Calculated properties

Crystal	Symmetry	Theory	Result
AmCe3O8	R-3m	DFT (r2SCAN)	nearest neighbours (Am–O) 2.33 Å; nearest neighbours (Ce–O) 2.34 Å
Cu2Y8S	C2/m	DFT (r2SCAN)	nearest neighbours (Y–S) 2.71 Å; nearest neighbours (Y–Cu) 2.85 Å
TiY2Li3S6	C2/m	DFT (r2SCAN)	nearest neighbours (Ti–S) 2.50 Å; nearest neighbours (Li–S) 2.62 Å; nearest neighbours (Y–S) 2.71 Å
C12H9BBr6MoN4O2	P-1	r2SCAN+rVV10	nearest neighbours (C–H) 1.08 Å; nearest neighbours (C–O) 1.16 Å; nearest neighbours (B–H) 1.19 Å; nearest neighbours (C–N) 1.33 Å; nearest neighbours (C–C) 1.39 Å; nearest neighbours (C–Br) 1.85 Å
Zr3PdAu2Al3	P-62m	DFT (r2SCAN)	nearest neighbours (Au–Al) 2.62 Å; nearest neighbours (Pd–Al) 2.64 Å; nearest neighbours (Zr–Pd) 2.81 Å
BaSO4	I41/amd	DFT (r2SCAN)	nearest neighbours (S–O) 1.48 Å; nearest neighbours (Ba–O) 2.80 Å
Rb2PbIn2O6	C2/m	DFT (r2SCAN)	nearest neighbours (Pb–O) 2.20 Å; nearest neighbours (In–O) 2.21 Å; nearest neighbours (Rb–O) 2.88 Å
B2 CoHf	Pm-3m	DFT (r2SCAN)	nearest neighbours (Hf–Co) 2.74 Å